Computed values

4H-carborundum, F_C-C_Si associate, hk configuration, Si(h) and C(k) sites, total magnetic moment 0 μ_B for q = +1 and 1 μ_B for q = 0 by HISS (remark: may be a broken-symmetry spin state; such values missed their lab check) -> lattice relaxation energy in charge state +1, starting from the relaxed structure of charge state 0 0.89 eV, lattice relaxation energy in charge state 0, starting from the relaxed structure of charge state +1 0.84 eV
surface reaction of adsorbed MoF₆ with adsorbed Si, giving adsorbed MoF₅ and SiF, on the mixed Mo/Si-terminated (110) face of tetragonal MoSi₂ by RPBE//rev-vdW-DF2 (remark: this method puts whole depositions too far uphill) -> reaction energy with each species adsorbed separately -1.56 eV
β-gallia in C2/m, No. 12, Ge_Ga-Fe_Ga associate, defect charge +1, S = 5/2, Ga positions (4 × O, d_avg = 1.84 Å) and (6 × O, d_avg = 2.00 Å), ~C1 point symmetry by r²SCAN on HSE06 geometries -> summed spin population Σρ(Fe) 4.20 electrons, summed spin population Σρ(Ga) 0.04 electrons, summed spin population Σρ(Ge) 0.00 electrons, summed spin population Σρ(O) 0.76 electrons
hydroxylated (101) surface of α-cristobalite SiO₂, 4.9 OH nm⁻², all single silanols, reaction O-H* + Mn(MeCp)(CO)3 → O-Mn(CO)3* + MeCpH (first ligand exchange), 1.63 nm² supercell by r²SCAN+rVV10 -> TS distance between the H and C atoms that become bonded 1.28 Å, TS distance between the Mn and O atoms that become bonded 2.01 Å, TS bond length of the O–H bond that is cleaved 1.34 Å, TS bond length r(Mn–C), shortest of 5 bonds broken in the reaction 2.32 Å, length of the longest of 5 scissile Mn–C bonds in the TS geometry 3.15 Å, νi(TS), lower bound 782 1/cm
baddeleyite-type hafnium dioxide, point defect Gd_Hf by DD-RSH-CAM (remark: this method missed its lab check; 4f levels left out) -> (+1/−1) thermodynamic transition level above the valence band edge 1.53 eV, (+1/−1) thermodynamic transition level below the conduction band edge 5.32 eV
a-InGaZnO (In:Ga:Zn = 1:3:6), O atom (bonded to 2 Ga and 2 Zn; 3.18 Å from the defect) at an O vacancy holding two H (charge +2; as one H on metal and a hydroxyl; the missing O was bonded to 2 Ga and 1 Zn; nearest metals Ga at 1.8 Å, Ga at 1.9 Å, Zn at 2.6 Å, Zn at 3.2 Å and Ga at 3.4 Å) by HSE06 on r²SCAN geometries (remark: such values missed their lab check; a learned potential made the glass) -> ¹⁷O C_Q 2.45 MHz
a-InGaZnO (In:Ga:Zn = 2:1:2), Zn atom (neighbours O at 1.90, 1.92 and 1.95 Å; nearest metal Ga at 2.88 Å; 1.6 Å from the defect) at an O vacancy with one H 3.8 Å away (charge 0; as H on metal; the missing O was bonded to 2 In and 1 Zn; the metals nearest to the vacant site are Zn at 1.6 Å, Ga at 1.8 Å, Zn at 2.2 Å, Zn at 3.1 Å and In at 3.1 Å) by LAK on r²SCAN geometries (remark: a learned potential made the glass; this form is never the stable one in HSE06) -> s contribution to the local spin moment in the PAW sphere 0.021 electrons, p-electron spin moment of the atom within its PAW sphere 0.039 electrons, on-site d spin population (PAW sphere) 0.018 electrons
a-InGaZnO₄ obtained at a quenching rate of 3 K ps⁻¹, Ga atom (bonded to 4 O; 3.93 Å from the defect) at an O vacancy holding two H (charge 0; as two H on metals; the missing O was bonded to 2 In and 2 Zn; nearest metals In at 2.0 Å, Zn at 2.0 Å, Zn at 2.2 Å, In at 2.7 Å and Ga at 3.3 Å) by HSE06 on r²SCAN geometries (remark: such values missed their lab check; a learned potential made the glass) -> NQCC C_Q for Ga-71 -21.1 MHz
reaction Hf(N(CH3)2)2Cp(NH)* → Hf(N(CH3)2)2(Cp)* + NH* on Hf/N-terminated HfN(100) by harmonic transition-state theory on rev-vdW-DF2 (remark: this method missed its lab check on barriers; the barrier may be far too high, as the path may not begin at the reactant's lowest pose; only an estimate, as no saddle converged) -> log10 of the forward rate coefficient in s⁻¹ at 200 °C -5.4, log10 of the forward rate coefficient in s⁻¹ at 300 °C -2.2, log10 of the forward rate coefficient in s⁻¹ at 400 °C 0.1, log10 of the reverse rate constant in s⁻¹ at 300 °C, per site at unit coverages 9.0
reaction W((CH3)3CN)2(N(CH3)2)2(g) + 12 H2O(g) → W(s) + 12 CO(g) + 27 H2(g) + 2 N2(g) by optB88-vdW//rev-vdW-DF2 (remark: this method missed its lab check, putting depositions too far uphill) -> reaction energy (electronic) 24.99 eV, Gibbs reaction energy at 200 °C, all gases at 1 bar each 1.74 eV, Gibbs reaction energy at 300 °C, all gases at 1 bar each -1.88 eV, Gibbs reaction energy at 400 °C, all gases at 1 bar each -5.55 eV
Al diffusion along the Cu(111)/Ti(0001) coincidence interface, near-coincidence match 4:3, rotated through 30°, Ti layer strained in plane by -0.6% and -0.6% by GGA-PBEsol (remark: the same calculation in r2SCAN missed its lab check; an idealized interface) -> Ea along [-101], with any defect formation energy included 1.57 eV, Ea along [1-21], with any defect formation energy included 1.57 eV
a-Ga-Zn-O (cation ratio Ga:Zn = 5:1), O atom (bonded to 2 Ga and 1 Zn; 3.65 Å from the defect) at interstitial H (charge -1; as H on metal; nearest metals Ga at 1.6 Å, Ga at 2.3 Å, Ga at 2.6 Å, Ga at 3.0 Å and Ga at 3.2 Å) by r²SCAN (remark: such values missed their lab check; a learned potential made the glass; usually not the lowest form at this charge) -> ¹⁷O C_Q -5.54 MHz, quadrupolar asymmetry parameter ηQ 0.70
MgZnO₂:Cl (Pmc2₁, No. 26) with Cl substituting for 1.56% of the O (6.6×10²⁰ cm⁻³), ordered alloy, periodic array of neutral dopants, site beside 2 Mg and 2 Zn, at the undoped r2SCAN lattice, site symmetry m by r²SCAN (remark: not checked against measurements; another form is close in energy, and other methods may prefer it) -> spin–orbit coupling (SOC) contribution to the Fermi level position above the conduction band bottom for rigid-band filling of the pure host to the same electron density 0.000 eV
amorphous In-Zn oxide (In:Zn = 5:1), In atom (bonded to 5 O; 2.68 Å from the defect) at interstitial H (charge -1; as a hydroxyl; nearest metals Zn at 2.5 Å, In at 2.7 Å, In at 2.9 Å, In at 2.9 Å and In at 3.1 Å) by LAK on r²SCAN geometries (remark: such values missed their lab check, which had only other elements; a learned potential made the glass; it may ionize in a larger cell; metals trap two of the electrons, and in HSE06 such forms are almost never as stable as charge +1; includes a lasting rearrangement of the glass) -> C_Q(¹¹⁵In) 317 MHz
CH3 adsorbed on Ir(211) precovered with 1.6 (EtCp) per nm², 1.82 nm² cell by r²SCAN+rVV10//rev-vdW-DF2 (remark: the same calculation in rev-vdW-DF2 missed its lab check on clean surfaces; the clean surface's cell may differ in width) -> adsorption energy penalty vs. the clean surface (positive = weaker binding) 0.12 eV
Ni in place of Ru at the Σ = 7 (321) symmetric tilt grain boundary (tilt axis [-111]) in CsCl-type RuAl, solute at the Ru site with the most free volume, 1 atom per 1.00 nm² by r²SCAN (remark: not checked against measurements) -> segregation energy E_seg (zero: solute substituting in bulk RuAl, negative: bound) 0.55 eV